With HSE03, we obtain for TaWMo₅ (I4mm, tetragonal) a near-Fermi-level density of states (DOS, window half-width ≈ 0.4 eV) of 0.375 states/eV per atom.
With v2-sregTM, we obtain for BaPdRhCd (Pmn21) a near-Fermi-level density of states (DOS, window half-width ≈ 0.4 eV) of 0.642 states/eV per atom.
With N12, we obtain for Au at the Co position (AuCo) in MnCo₂Al (Fm3̄m, cubic) (1/16 substitution) a near-Fermi-level density of states (DOS, window half-width ≈ 0.4 eV) of 0.531 states/eV per atom, a spin polarisation in the vicinity of the Fermi level of 66.93 %, a total magnetization of the cell of 34.02 μB and a max. atomic spin moment ms of 2.719 μB.
With hybrid DFT (HSE06), we obtain for AuAg2 (Fddd) a near-Fermi-level density of states (DOS, window half-width ≈ 0.4 eV) of 0.244 states/eV per atom.
Calculations on Zn at the Al position (ZnAl) (site 3 of 3) in Cu₄Al₃ (R3m, rhombohedral) (dopant: Zn, 16.7%) with DFT (LDA) yield a near-Fermi-level density of states (DOS, window half-width ≈ 0.4 eV) of 0.280 states/eV per atom.
Calculations on neutral antisite Zr on the Te sublattice (ZrTe) in Zr₆AlTe₂ (P31m, trigonal) (simulation box of 27 atoms) with HISS yield a near-Fermi-level density of states (DOS, window half-width ≈ 0.4 eV) of 0.490 states/eV per atom.
With DFT-PBEsol, we obtain for Ag substituting for Ir (site 2 of 3) in La2Ir4NiGe3 (P-4m2) (1 in 12) a near-Fermi-level density of states (DOS, window half-width ≈ 0.4 eV) of 0.683 states/eV per atom.
With r2SCAN+SOC, we obtain for a neutral vacancy on the Cu sublattice (VCu) (4-fold site) in Sr₂AgCu₃Sb₄ (P4̄m2, tetragonal) (simulation box of 30 atoms) a near-Fermi-level density of states (DOS, window half-width ≈ 0.4 eV) of 0.342 states/eV per atom.
With DFT-PBEsol, we obtain for the neutral H interstitial (Hᵢ) in Ti₄TaC₄ (I4/m, tetragonal) (simulation box of 36 atoms) a near-Fermi-level density of states (DOS, window half-width ≈ 0.4 eV) of 0.369 states/eV per atom.
With hybrid DFT (HSE06), we obtain for Ti4Ni7AgAl4 (P-43m) a near-Fermi-level density of states (DOS, window half-width ≈ 0.4 eV) of 0.530 states/eV per atom.
Calculations on W at the Nb position (W_Nb) (site 2 of 2) in Ta₂Nb₃VN₆ (P6̄m2, hexagonal) (1/12 substitution) with MVS yield a near-Fermi-level density of states (DOS, window half-width ≈ 0.4 eV) of 0.205 states/eV per atom.
Calculations on Ag substituting for Ni in BaNi2Al9 (P6/mmm) (1 in 4) with LAK yield a near-Fermi-level density of states (DOS, window half-width ≈ 0.4 eV) of 0.348 states/eV per atom.
Calculations on neutral antisite Te on the Y sublattice (TeY) (next to 3 Se and 3 Te) in Y₈ZnTe₄Se₃ (R3̄m, rhombohedral) (simulation box of 32 atoms) with HISS yield a near-Fermi-level density of states (DOS, window half-width ≈ 0.4 eV) of 0.252 states/eV per atom.
Calculations on a neutral vacancy on the Pd sublattice (VPd) in Ti₂PdIn (P4/mmm, tetragonal) (simulation box of 32 atoms) with hybrid DFT (HSE06) yield a near-Fermi-level density of states (DOS, window half-width ≈ 0.4 eV) of 0.867 states/eV per atom.
Calculations on neutral antisite C on the Al sublattice (CAl) in LaMn₂Al₂C (P4/mmm, tetragonal) (simulation box of 24 atoms) with DFT-PBEsol yield a near-Fermi-level density of states (DOS, window half-width ≈ 0.4 eV) of 0.611 states/eV per atom, a spin polarisation in the vicinity of the Fermi level of -17.72 %, a total magnetization of the cell of 4.736 μB and a max. atomic spin moment ms of 0.860 μB.
With SOGGA, we obtain for ordered Sn₀.₅Ge₀.₅ (R3m, rhombohedral) a near-Fermi-level density of states (DOS, window half-width ≈ 0.4 eV) of 0.078 states/eV per atom.
Calculations on Ag at the Pt position (AgPt) in Sr₆RhPt (P3̄1c, trigonal) (1/4 substitution) with r2SCAN+SOC yield a near-Fermi-level density of states (DOS, window half-width ≈ 0.4 eV) of 0.620 states/eV per atom.
With DFT (r2SCAN), we obtain for Pd at the Pt position (PdPt) (site 2 of 3) in ZrTi₄Pt₃Si₈ (Pm, monoclinic) (1/6 substitution) a near-Fermi-level density of states (DOS, window half-width ≈ 0.4 eV) of 0.486 states/eV per atom.
Calculations on Cl at the O position (ClO) (site 3 of 3) in LaO₂ (P1̄, triclinic) (1/18 substitution) with BEEF-vdW yield a near-Fermi-level density of states (DOS, window half-width ≈ 0.4 eV) of 0.638 states/eV per atom.
With r2SCAN+D3(BJ)-ATM, we obtain for a neutral Ti-on-Zr antisite (site 2 of 2) in Zr3Ti2N5 (I4/mmm) (50-atom cell) a near-Fermi-level density of states (DOS, window half-width ≈ 0.4 eV) of 0.406 states/eV per atom.
With hybrid DFT (HSE06), we obtain for a neutral vacancy on the Zr sublattice (VZr) in Zr₃InB (Pm3̄m, cubic) (simulation box of 35 atoms) a near-Fermi-level density of states (DOS, window half-width ≈ 0.4 eV) of 0.428 states/eV per atom.
With DFT-PBEsol, we obtain for Fe substituting for Hf in AlB2-type HfB2 (P6/mmm) (1 in 8) (remark: doubtful) a near-Fermi-level density of states (DOS, window half-width ≈ 0.4 eV) of 0.180 states/eV per atom, a total magnetization of the cell of 2.735 μB and a max. atomic spin moment ms of 2.502 μB.
Calculations on a neutral vacancy on the As sublattice (VAs) in NiZnAs (F4̄3m, cubic) (simulation box of 24 atoms) with hybrid DFT (HSE06) yield a near-Fermi-level density of states (DOS, window half-width ≈ 0.4 eV) of 0.340 states/eV per atom.
Calculations on Y₃Sc₃C₂ (C2, monoclinic) with DFT (r2SCAN) yield a near-Fermi-level density of states (DOS, window half-width ≈ 0.4 eV) of 0.968 states/eV per atom, a GH of 38.52 GPa, an E_Hill of 95.97 GPa, an Y₃C–Sc₃C mixing energy (Immm endmembers as reference) of 32.99 meV atom⁻¹, a Poisson's ratio (Hill) of 0.246 and a longitudinal sound velocity vl (polycrystalline) of 5.402 km s⁻¹.